Computed values

BeIn2At4 (Fddd, orthorhombic) by HSE06 -> computed smallest valence-to-conduction band separation at the same k-point 2.47 eV
NaAlSiC2 (P3m1, trigonal) by HSE06 -> computed smallest valence-to-conduction band separation at the same k-point 3.52 eV, calculated density 2.78 g/cm3
potassium manganese chloride (Pnma, orthorhombic) by r2SCAN+U -> computed smallest valence-to-conduction band separation at the same k-point 4.20 eV
ordered CuBSe0.5S1.5 (P222_1, orthorhombic) by HSE06 -> computed smallest valence-to-conduction band separation at the same k-point 2.68 eV
NaBa2CuThSe5 (Cm) by r2SCAN+rVV10 -> computed smallest valence-to-conduction band separation at the same k-point 1.24 eV
Ne2MoS2 (P-3m1) by HSE06 -> computed smallest valence-to-conduction band separation at the same k-point 2.14 eV
terbium chromate(V) (P2_1/c, monoclinic) by r2SCAN+U (remark: 4f levels left out) -> computed smallest valence-to-conduction band separation at the same k-point 1.20 eV
K3Au3Bi2 (C2/m, monoclinic) by HSE06 -> computed smallest valence-to-conduction band separation at the same k-point 1.27 eV